First-principles data

| compound | symmetry | system | theory | mean radial displacement of the defect's first coordination shell (positive outward) [Å] | maximum displacement of a host atom from its unrelaxed position [Å] |
|---|---|---|---|---|---|
| WIr3O8 | Cmmm | neutral O vacancy (site 1 of 3), 24-atom cell | DFT (PBE) | -0.130 | 0.181 |
| tin zinc selenide SnZnSe$_{2}$ | #160 | neutral missing Sn atom (v$_\text{Sn}$), 28-atom supercell | PBE+D3(BJ) | 0.019 | 0.210 |